formula & symmetry & theory & remark & mixing energy relative to NbAl$_{3}$ and MoAl$_{3}$ in the I4/mmm structure [meV per atom] \\
\hline
Nb2MoAl9 & Fmmm & MS2 & doubtful: it includes the strain energy of another functional's geometry & -4.887 \\